DFT results

| formula | space group | case | functional | result |
|---|---|---|---|---|
| Al2In4Se3S3 | Cm | - | PBE+D3(BJ) | directionally averaged hole effective mass (harmonic mean) 1.000 m_0 |
| SnGe2SiO8 | Imm2 | - | DFT (PBE) | directionally averaged hole effective mass (harmonic mean) 1.356 m_0 |
| AlInGa2O6 | R3 | - | DFT (PBE) | directionally averaged hole effective mass (harmonic mean) 1.669 m_0; Voigt–Reuss–Hill shear modulus 85.84 GPa; Hill-averaged Young's modulus 222.9 GPa; second-order elastic constant C11 341.4 GPa; second-order elastic constant C12 149.0 GPa; second-order elastic constant C13 100.4 GPa |
| SrBaS3 | I41md | - | PBEsol+D3(BJ) | directionally averaged hole effective mass (harmonic mean) 1.034 m_0; maximum zone-centre phonon frequency ω_max of the modelled cell 457.1 1/cm; enthalpy of mixing ΔH_mix from the I41md end members Ba2S3 and Sr2S3 29.02 meV/atom |
| MoSnPtSe6 | R3 | isolated sheet, number of layers: 1 | DFT-LDA | directionally averaged hole effective mass (harmonic mean) 0.454 m_0 |
| B3 MgSe | - | - | mBJ | directionally averaged hole effective mass (harmonic mean) 0.718 m_0 |
| rocksalt RbCl | - | - | PBE+D3 | directionally averaged hole effective mass (harmonic mean) 1.832 m_0 |
| ZrHfGe2O8 | I-4m2 | - | RPBE | directionally averaged hole effective mass (harmonic mean) 2.507 m_0 |